Computed values

(2×2) phase of fcc-site O on Ir(111) at 1/4 ML coverage, F atom (bonded to Ir of the surface) of reacted CF (split into CO (with O from the slab, on Ir) and F (on Ir)), adsorbed at an areal density of 0.98/nm² by r2SCAN ΔSCF on r2SCAN+rVV10 geometries (remark: its lab check passed, but had no case like this; other products may be lower) → binding energy E_b of the fluorine 1s level with respect to the Fermi energy after calibration to one experimental line 681.76 eV
bare Cu(111) surface, F atom (bonded to Al, and to Cu of the surface; one of 2 alike) of intact adsorbed AlF3, adsorbed at an areal density of 1.14/nm² by r2SCAN ΔSCF on r2SCAN+rVV10 geometries (remark: its lab check passed, but had no case like this) → binding energy E_b of the fluorine 1s level with respect to the Fermi energy after calibration to one experimental line 684.23 eV
clean α-Al2O3(0001), F atom (bonded to Al of the surface; 2.3 Å above the adsorbate-free surface's top heavy atom) of reacted WF6 (split into F4W (on Al and O) and 2 × F (on Al)), adsorbed at an areal density of 0.73/nm² by HSE06 ΔSCF on r2SCAN+rVV10 geometries (remark: its lab check passed, but had no case like this; other products may be lower) → BE(F 1s) relative to E_vac of the surface prior to adsorption (single-line experimental calibration) 689.26 eV
fluorinated monoclinic HfO2(-111), with 18.3 F per nm², F atom (bonded to 2 Hf of the surface) of reacted F2 (split into 2 × F (on Hf)), coverage 0.76 per nm² by PBEsol ΔSCF on r2SCAN+rVV10 geometries (remark: its lab check passed, but had no case like this; the surface is metastable, as it has a lower form; other products may be lower) → BE(F 1s) relative to E_vac of the surface prior to adsorption (single-line experimental calibration) 692.52 eV
CoSi2(111) (bare, Si-Co-Si termination), F atom (in FS; bonded to S) of reacted SF4 (split into FS (on Co and Si) and 3 × F (on Si)), adsorbed at an areal density of 0.91/nm² by RPBE ΔSCF on r2SCAN+rVV10 geometries (remark: its lab check passed, but had no case like this; other products may be lower) → binding energy E_b of the fluorine 1s level with respect to the Fermi energy after calibration to one experimental line 684.31 eV
clean m-ZrO2(-111), F atom (in C4F4; bonded to C; F-C 1.35 Å; one of 2 alike) of reacted hexafluorobutadiene (split into C4F4 (on O and Zr) and 2 × F (on Zr)), adsorbed at an areal density of 0.75/nm² by HSE06 ΔSCF on r2SCAN+rVV10 geometries (remark: its lab check passed, but had no case like this; other products may be lower) → BE(F 1s) relative to E_vac of the surface prior to adsorption (single-line experimental calibration) 692.12 eV
bare W(110), F atom (bonded to W of the surface; one of 2 alike) of reacted SF6 (split into FS (on W) and 5 × F (on W)), coverage 0.88 per nm² by RPBE ΔSCF on r2SCAN+rVV10 geometries (remark: its lab check passed, but had no case like this; other products may be lower) → binding energy E_b of the fluorine 1s level with respect to the Fermi energy after calibration to one experimental line 683.58 eV
Si(100)-(2×1) slab with one OH at the same end of every dimer in a row and one H at the opposite end, F atom (bonded to Si of the surface; one of 2 alike) of reacted F2 (split into 2 × F (on Si)), adsorbed at an areal density of 0.85/nm² by PBEsol ΔSCF on r2SCAN+rVV10 geometries (remark: other products may be lower) → BE(F 1s) relative to E_vac of the surface prior to adsorption (single-line experimental calibration) 690.00 eV
amorphous In3GaZn2O8 with an amorphous HfO2 overlayer, added F atom (bonded to 1 Zn at 1.99 Å, 1 Hf at 2.17 Å and 1 Ga at 2.17 Å; 0.6 Å into the amorphous In3GaZn2O8 from the interface) at an O vacancy with added F (charge +1; 0.6 Å into the amorphous In3GaZn2O8 from the interface) in a stack by HSE06 ΔSCF (remark: atoms' shifts narrowly missed their lab check; one small model of the interface; includes a wider rearrangement of the stack) → F 1s binding energy relative to the valence band maximum of amorphous In3GaZn2O8, calibrated to one measured peak 683.29 eV
clean (110)-oriented RuAl surface, F atom (bonded to Al and Ru of the surface; one of 2 alike) of reacted CF3 (split into CF (on Ru) and 2 × F (on Al and Ru)), adsorbed at an areal density of 1.00/nm² by RPBE ΔSCF on r2SCAN+rVV10 geometries (remark: its lab check passed, but had no case like this; other products may be lower) → binding energy E_b of the fluorine 1s level with respect to the Fermi energy after calibration to one experimental line 684.22 eV
amorphous Si3N4 slab terminated by NH2 (4.3 nm⁻²) and NH (4.3 nm⁻²), F atom (bonded to Cl; accepting an H bond from N; one of 3 alike) of intact adsorbed ClF3, adsorbed at an areal density of 0.86/nm² by r2SCAN ΔSCF on r2SCAN+rVV10 geometries (remark: its lab check passed, but had no case like this; one small patch, and a learned potential made the glass; the surface is metastable, as it has a lower form; at best metastable, as a reacted form is lower; less sure, as electrons probably drifted into a level that the hole pulls down) → BE(F 1s) relative to E_vac of the surface prior to adsorption (single-line experimental calibration) 688.22 eV
dehydrated amorphous SiO2 surface exposing strained silicon atoms and bearing 1.4 free OH groups per square nanometer, F atom (bonded to Xe, and to Si of the surface) of intact adsorbed XeF2, adsorbed at an areal density of 0.69/nm² by HSE06 ΔSCF on r2SCAN+rVV10 geometries (remark: its lab check passed, but had no case like this; one small patch, and a learned potential made the glass; the surface is metastable, as it has a lower form; at best metastable, as a reacted form is lower; less sure, as electrons probably drifted into a level that the hole pulls down) → BE(F 1s) relative to E_vac of the surface prior to adsorption (single-line experimental calibration) 692.80 eV
Mo(110) surface with a 1/2 ML (2×1) oxygen overlayer in threefold sites, F atom (bonded to 3 Mo of the surface; one of 2 alike) of reacted XeF2 (split into Xe (with no bond to the surface) and 2 × F (on Mo)), adsorbed at an areal density of 0.89/nm² by PBEsol ΔSCF on r2SCAN+rVV10 geometries (remark: its lab check passed, but had no case like this; other products may be lower) → binding energy E_b of the fluorine 1s level with respect to the Fermi energy after calibration to one experimental line 684.46 eV
HfO2 (monoclinic, (010) orientation) between TiN(001) electrode layers, added F atom (bonded to 2 Hf at 2.10 to 2.34 Å and 1 Ti at 2.17 Å; 2.1 Å into the monoclinic HfO2(010) from the electrode's outer plane) at F on O's site (2.1 Å into the monoclinic HfO2(010) from the electrode's outer plane) in a stack by r2SCAN ΔSCF (remark: atoms' shifts narrowly missed their lab check; one small model of the interface; the stack has a lower, rebuilt form; includes a wider rearrangement of the stack; atoms move off their sites; the oxide's binding energies are probably too high) → binding energy of the fluorine 1s core level from the Fermi energy, calibrated using one experimental line 686.33 eV
Ru(0001), with a quarter layer of O in hcp hollows (2×2), F atom (bonded to H, and to Ru of the surface; donating an H bond to O) of intact adsorbed HF, coverage 0.99 per nm² by PBEsol ΔSCF on r2SCAN+rVV10 geometries (remark: its lab check passed, but had no case like this) → binding energy E_b of the fluorine 1s level with respect to the Fermi energy after calibration to one experimental line 686.26 eV
clean (110)-oriented NiAl surface, F atom (bonded to Al of the surface) of adsorbed atomic F, adsorbed at an areal density of 1.08/nm² by PBEsol ΔSCF on r2SCAN+rVV10 geometries (remark: its lab check passed, but had no case like this) → binding energy E_b of the fluorine 1s level with respect to the Fermi energy after calibration to one experimental line 683.32 eV